Simulation summary

Task: estimate the r2SCAN+rVV10 result for an interstitial Li atom (Liᵢ) in Mg₂SnTe₄ (space group I-4, No. 82) (remark: may include the filling of a band).
Answer: Li–host binding energy for a single guest atom 1.20 eV and insertion voltage V_ins (one Li atom added) 1.20 V